formula  symmetry  case  theory  remark  formation energy E_f [eV]
monoclinic Hf3 N7 Zr4  C2/m  neutral vacant hafnium site (Va_Hf) (site 1 of 2), supercell size: 42 atoms, reference: pure elements  r2SCAN+SOC  doubtful: it includes the strain energy of another functional's geometry  2.06
tetragonal Fe2 Ge3  P-4c2  neutral vacant iron site (Va_Fe) (site 3 of 3), Ge-rich case, periodic cell with 40 atoms  HSE06  doubtful: it includes the strain energy of another functional's geometry  1.73
trigonal Au1 Cu1 In2 Sn4  P3m1  neutral antisite tin on the copper sublattice (Sn_Cu), supercell size: 32 atoms, reference: pure elements  HSE06  doubtful: it includes the strain energy of another functional's geometry  0.45
tetragonal B2 Co1 N2 Ni1 Y2  P-4m2  neutral vacant yttrium site (Va_Y), supercell size: 32 atoms, reference: pure elements  PBEsol  -  4.94
trigonal Mn2 S6 Ti1  P-3m1  neutral antisite titanium on the manganese sublattice (Ti_Mn), supercell size: 36 atoms, reference: pure elements  rVV10  -  -2.02
cubic N8 Sc7 Y1  Fm-3m  neutral vacant scandium site (Va_Sc) (site 2 of 2), supercell size: 32 atoms, reference: pure elements  vdW-DF3-opt2  -  9.99
MgLa2Au3Ga4  P-4m2  neutral Ga vacancy (site 3 of 3), 30-atom cell, from the pure elements  PBEsol  -  1.36
monoclinic In8 S3 Se3 Te2  Pm  neutral antisite indium on the tellurium sublattice (In_Te) (site 2 of 2), supercell size: 32 atoms, reference: pure elements  rVV10  -  1.60
HfGe3Si2N8  C2/m  neutral Si-on-Ge antisite (6-fold site), 28-atom cell, from the pure elements  r2SCAN  -  -2.39
hexagonal Pd1 Sn1 Zr1  P63/mmc  neutral vacant palladium site (Va_Pd), supercell size: 36 atoms, reference: pure elements  BEEF-vdW  doubtful: it includes the strain energy of another functional's geometry  1.51
trigonal Br1 Ca2 H3  P-3m1  neutral vacant bromine site (Va_Br), supercell size: 54 atoms, reference: pure elements  HSE06  -  4.18
rhombohedral B1 Mg2 Ni3  R-3m  neutral antisite nickel on the magnesium sublattice (Ni_Mg), supercell size: 24 atoms, reference: pure elements  r2SCAN-L  doubtful: it includes the strain energy of another functional's geometry  0.69
tetragonal F1 Sb1 Sr1 Zn1  P4/nmm  neutral vacant strontium site (Va_Sr), supercell size: 32 atoms, reference: pure elements  SevenNet-0+D3(BJ) (machine-learned potential)  -  3.88
tetragonal Ag1 Au5 Ga2  I4/mcm  neutral vacant gallium site (Va_Ga), supercell size: 32 atoms, reference: pure elements  r2SCAN  -  -0.01
BaHf4S8  R-3m  neutral S vacancy (site 2 of 2), 26-atom cell, from the pure elements  r2SCAN  -  4.55
Cd2Hg2SeTe3  Amm2  neutral Te-on-Cd antisite (next to 2 Se and 2 Te), 32-atom cell, from the pure elements  HSE06  doubtful: it includes the strain energy of another functional's geometry  2.88
tetragonal Te2 Zr3  I4/mmm  neutral vacant tellurium site (Va_Te), Zr-rich case, periodic cell with 25 atoms  r2SCAN+D3(BJ)  -  1.49
rhombohedral Al1 Pt2 Y1  R-3m  neutral vacant platinum site (Va_Pt), supercell size: 32 atoms, reference: pure elements  r2SCAN+SOC  doubtful: it includes the strain energy of another functional's geometry  1.51
trigonal La2 P2 Pt1 Rh1  P3m1  neutral vacant rhodium site (Va_Rh), supercell size: 54 atoms, reference: pure elements  PBEsol  -  1.19
orthorhombic O5 Ta2  Cmcm  neutral vacant oxygen site (Va_O) (site 2 of 3), O-rich case, periodic cell with 42 atoms  r2SCAN+D3(BJ)-ATM  -  6.01
LaTl2BiSe4  P2/m  neutral Se-on-Bi antisite, 32-atom cell, from the pure elements  r2SCAN  -  2.71
MgRhSi2  Cmcm  neutral Si vacancy, 32-atom cell, from the pure elements  TM  doubtful: it includes the strain energy of another functional's geometry  1.96
monoclinic Ga1 In5 P4 Sb2  Cm  neutral antimony interstitial (Sb_i), supercell size: 36 atoms, reference: pure elements  r2SCAN  -  2.46
tetragonal Hg1 Li2 Se4 Si1  I-42m  neutral vacant lithium site (Va_Li), supercell size: 32 atoms, reference: pure elements  LDA  doubtful: it includes the strain energy of another functional's geometry  3.24
orthorhombic Co1 Pt1 Ti1 W1  Pmmm  neutral vacant platinum site (Va_Pt), supercell size: 32 atoms, reference: pure elements  SevenNet-l3i5 (machine-learned potential)  doubtful: it relaxed to a cell whose proportions differ from the given one's by over 8%  3.19
hexagonal C2 Ge1 Si2 Sn1  P63mc  neutral antisite tin on the germanium sublattice (Sn_Ge), supercell size: 36 atoms, reference: pure elements  PET-OMAD-S (machine-learned potential)  -  1.28
Ta8Pt  I4/mmm  neutral H interstitial, 27-atom cell, Ta-rich  rev-vdW-DF2  doubtful: it includes the strain energy of another functional's geometry  -0.22
orthorhombic Cu1 O6 Pd3  Cmmm  neutral vacant palladium site (Va_Pd) (4-fold site), supercell size: 30 atoms, reference: pure elements  r2SCAN  -  3.97
tetragonal Ag4 Ba2 Ga1 Zn3  P-4m2  neutral vacant silver site (Va_Ag) (site 2 of 3), supercell size: 30 atoms, reference: pure elements  HSE06  doubtful: it includes the strain energy of another functional's geometry  0.49
orthorhombic C2 Ge2 Si3 Sn1  Fmm2  neutral vacant carbon site (Va_C), supercell size: 32 atoms, reference: pure elements  r2SCAN  doubtful: the cells may differ in a second way, such as a distortion that only some of them made, so their differences needn't come from the stated change  0.07
hexagonal Hf5 Sn3  P63/mcm  neutral boron in an interstitial position (B_i), Hf-rich case, periodic cell with 32 atoms  HSE06  doubtful: it includes the strain energy of another functional's geometry  -2.17
tetragonal Ge2 La1 Ni1 Ru1  I-4m2  neutral antisite nickel on the ruthenium sublattice (Ni_Ru), supercell size: 25 atoms, reference: pure elements  r2SCAN  -  0.02